First-principles data

| Formula | Case | Method | Remark | Result |
|---|---|---|---|---|
| vacancy-compensated monoclinic P21/c ZrO2 (12.5 cation% Al, 3.12% of O sites vacant) with the dopants in successively filled adjacent cation layers perpendicular to [010] of the polar phase | stress-free, Zr28Al4O62 cell | r2SCAN+rVV10 | not checked against measurements; the polar phase is strongly distorted; the monoclinic phase is strongly distorted | relative energy with respect to the ferroelectric Pca2_1 phase -31.5 meV per formula unit |
| GaN(0001) with 75 % F coverage relative to top-layer Ga | ligand transfer F* + Hacac → acac* + HF, which hands acac to a top Ga atom (originally bonded to 3 N and 3 F), 1.40 nm² cell | RPBE//r2SCAN+rVV10 | r2SCAN+rVV10 missed its lab check on barriers; a higher saddle may lie on the way; other bonds change too; the barrier may be largely the molecule's release from another site; the polar slab has an unscreened field | ΔE‡ relative to the adsorbed state 0.51 eV; energy of the TS referenced to the separated reactants -0.71 eV; barrier for the reverse step, starting from the adsorbed products 0.44 eV |
| amorphous In-Ga-O with In:Ga = 2:1 | In atom (bonded to 6 O; 3.66 Å from the defect) at an O vacancy holding one H (charge +1; as H on metal; the missing O was bonded to 2 In and 1 Ga; nearest metals Ga at 1.9 Å, In at 2.1 Å, In at 2.7 Å, In at 3.3 Å and In at 3.5 Å) | r2SCAN | such values missed their lab check, which had only other elements; a learned potential made the glass | nuclear quadrupole interaction constant C_Q(¹¹⁵In) 239 MHz; η_Q 0.85 |
| silicon nitride wet-etch step in which H2O cleaves the Si-N bond of the model cluster Si(OH)3-NHSi(NH2)3 in aqueous solution | 3 further explicit waters, in pure water, associative path | ωB97M-V/SMD//B3LYP-D4 | this method missed its lab check | Gibbs free energy of the reactant complex relative to the separated reactants at 25 °C 3.3 kJ/mol; G(TS1) − G(separated reactants) for Si–O bond formation with H transfer at 25 °C 67.3 kJ/mol; relative Gibbs energy of intermediate 1 (adduct, 25 °C, separated reactants = 0) 40.3 kJ/mol; free energy of the hydrogen-transfer transition state TS2 with respect to the isolated reactants at 25 °C 79.1 kJ/mol; ΔG of the second intermediate vs. separated reactants (adduct, 25 °C) 22.0 kJ/mol; ΔG(TS3, Si–N cleavage) vs. separated reactants at 25 °C 23.0 kJ/mol |
| glassy InGaZnO4 | O atom (bonded to 1 In, 1 Ga and 2 Zn; 3.70 Å from the defect) at an O vacancy with one H 4.0 Å away (charge -1; as H on metal; the missing O was bonded to 1 In, 1 Ga and 1 Zn; the metals nearest to the vacant site are Ga at 1.4 Å, In at 1.7 Å, Zn at 2.2 Å, Zn at 3.3 Å and In at 3.5 Å) | LAK on r2SCAN geometries | such values missed their lab check; a learned potential made the glass; metals trap two of the electrons, and in HSE06 such forms are almost never as stable as charge +1 | ¹⁷O C_Q -2.19 MHz |
| Ti36Si54O10 as a non-crystalline solid | melt-quenched | LDA on PBEsol geometries | not fully relaxed; a learned potential made the glass | DOS(E_F) 0.52 states/(eV atom) |
| (Na, Y)-codoped ZnO in the rocksalt structure (4.17% and 4.17% of cation sites, respectively) | stress-free, one quasi-random Zn44Na2Y2O48 cell | LDA | the same calculation in r2SCAN+rVV10 missed its lab check | relative energy (wurtzite phase = 0) 155.6 meV per formula unit |
| GaP | N at the P position adjacent to the H interstitial, charge 0, spin 1/2, about C3v symmetry, nucleus: Ga with 1 H at 2.12 Å and 3 P at 2.33 Å, with the most spin | r2SCAN on HSE06 geometries | - | atomic spin population (Voronoi partitioning) 0.306 electrons |